We ran r2SCAN on La₂Rh₅B₄ (#69) and found that its electronic DOS at the Fermi energy is 0.34 per eV per atom.
We ran r2SCAN on SrPbZn₂F₈ (#82) and found that its volume per atom is 14.6 Å3/atom.
We ran r2SCAN+rVV10 on C₁₆H₄AgCl₄N₈ (#88) and found that its wavelength of the dip in R(λ) is 440 nm and its R at the reflectance dip is 5 %.
When WNi₂Si₃ (#26) is calculated with r2SCAN, the volume-specific absorption cross-section σ_abs/V of a small sphere in H₂O (400–700 nm) is 10 μm²/μm³ and the volume-specific absorption cross-section σ_abs/V of a small sphere in H₂O (700–1350 nm) is 5.3 μm²/μm³.